Simulation summary

PET-OMat-S (machine-learned potential) gives Mo3W4 (R3m, rhombohedral) an enthalpy of formation of 0.0 eV/atom. MACE-MPA-0 (machine-learned potential) gives Pd2Cr3 (I4/mmm, tetragonal) (remark: doubtful: it relaxed to a cell whose proportions differ from the given one's by over 8%) an enthalpy of formation of 0.1 eV/atom. PET-OMat-S (machine-learned potential) predicts that Cr2Al3 (P4132) has an enthalpy of formation of -0.1 eV/atom. In the lab, Cr0.4Al0.6 (alloy) shows a formation enthalpy of -3.6 kcal/mol. r²SCAN gives Ca4Se3 (R-3m) an enthalpy of formation of -1.9 eV/atom. PET-OMAD-S (machine-learned potential) predicts that PdZr2Se6 (C2/m, monoclinic) has an enthalpy of formation of -0.9 eV/atom. GGA-PBEsol predicts that CaCdZnNAs (P21/m) has an enthalpy of formation of -0.4 eV/atom. HSE gives Sn3Si6C (Imm2, orthorhombic) (remark: doubtful: it includes the strain energy of another functional's geometry) an enthalpy of formation of 0.4 eV/atom. HSE gives CoIrHfSc (F-43m, cubic) (remark: doubtful: it includes the strain energy of another functional's geometry) an enthalpy of formation of -1.0 eV/atom. r²SCAN predicts that In3AgRh2Y3 (P-62m, hexagonal) has an enthalpy of formation of -0.7 eV/atom. PBEsol+D3 predicts that CaMgTeSO8 (P3m1) has an enthalpy of formation of -1.8 eV/atom. PET-MAD-S 1.6 (machine-learned potential) gives Cu2Pd3Mg (P-3m1, trigonal) an enthalpy of formation of -0.4 eV/atom. MACE-MPA-0 (machine-learned potential) gives Pt3PdZr2Si4 (C222, orthorhombic) an enthalpy of formation of -0.9 eV/atom.